DFT results

Within r2SCAN meta-GGA, Hg2Mg2S5Zn (R3m, rhombohedral) is found to have a hole effective mass (harmonic mean over directions) of 0.441 m_e.
HgI4Li2 (P-42m, tetragonal) was studied in DFT (PBEsol), where its hole effective mass (harmonic mean over directions) equals 0.586 m_e, its isotropic shear modulus μ (Hill approximation) equals 5.19 GPa, its VRH Young's modulus equals 13.66 GPa, its C11 equals 15.97 GPa and its C12 equals 8.79 GPa.
BrClFr (C2/m, monoclinic) was studied in AK13 (remark: doubtful), where its hole effective mass (harmonic mean over directions) equals 2.449 m_e.
LiNiPbSc (F-43m, cubic) was studied in mBEEF, where its hole effective mass (harmonic mean over directions) equals 0.308 m_e.
Within DFT (PBEsol), Cl4Cu2KTl (I222, orthorhombic) is found to have a hole effective mass (harmonic mean over directions) of 1.601 m_e, an isotropic shear modulus μ (Hill approximation) of 5.70 GPa, a VRH Young's modulus of 15.09 GPa, a Poisson's ratio (Hill) of 0.324, a polycrystalline longitudinal sound velocity of 2.306 km s⁻¹ and a polycrystalline shear wave velocity of 1.176 km s⁻¹.
Cl4Cu2Zn (P-42m, tetragonal) was studied in DFT-LDA, where its hole effective mass (harmonic mean over directions) equals 1.472 m_e, its isotropic shear modulus μ (Hill approximation) equals 10.82 GPa, its VRH Young's modulus equals 29.54 GPa, its C11 equals 45.17 GPa, its C12 equals 30.07 GPa and its C13 equals 34.07 GPa.
CdLi2O4Pb (I-42m, tetragonal) was studied in TASK (remark: doubtful), where its hole effective mass (harmonic mean over directions) equals 3.312 m_e.
Within r2SCAN meta-GGA, AlGaSe5 (I-4) (remark: doubtful) is found to have a hole effective mass (harmonic mean over directions) of 0.723 m_e.
ordered Cd0.8Mg0.2S (R3m, rhombohedral) was studied in r2SCAN meta-GGA, where its hole effective mass (harmonic mean over directions) equals 0.459 m_e.
AsSSb3Te5 (R3m, rhombohedral) was studied in SCAN+rVV10, where its hole effective mass (harmonic mean over directions) equals 0.099 m_e.
Within DFT (PBEsol), CaCs2I6Sr (Fm-3m, cubic) (remark: doubtful) is found to have a hole effective mass (harmonic mean over directions) of 1.056 m_e.
Within MS1, Cd2PbS2Te (P3m1, trigonal) is found to have a hole effective mass (harmonic mean over directions) of 0.327 m_e.